Simulation summary

* zinc-blende GaP (space group F-43m), Cu on Ga's site, charge -1, spin 1/2, about C1 symmetry, nucleus: Cu with 4 P at 2.29 to 2.30 Å, part of the defect and with the most spin: HSE06 (remark: transition-metal guests' couplings missed their lab check; much of the isotropic part may be the PAW potential's error; the orbital term is left out, and may be large) principal ⁶³Cu hyperfine value (smallest in size) 67.0 MHz, principal ⁶³Cu hyperfine value (middle in size) -110 MHz, principal ⁶³Cu hyperfine value (largest in size) -314 MHz, core-polarization part of the isotropic ⁶³Cu hyperfine coupling -70.7 MHz
* monoclinic hafnium oxide, Zr$_\text{Hf}$-Cu$_\text{i}$ pair, charge +2, spin 1/2, about C1 symmetry, nucleus: Cu with 4 O at 1.90 to 1.91 Å and 2 Hf at 2.55 Å, part of the defect and with the most spin: HSE06 (remark: transition-metal guests' couplings missed their lab check; much of the isotropic part may be the PAW potential's error; the orbital term is left out, and may be large) principal ⁶³Cu hyperfine value (smallest in size) -117 MHz, principal ⁶³Cu hyperfine value (middle in size) -118 MHz, principal ⁶³Cu hyperfine value (largest in size) -891 MHz, core-polarization part of the isotropic ⁶³Cu hyperfine coupling -192 MHz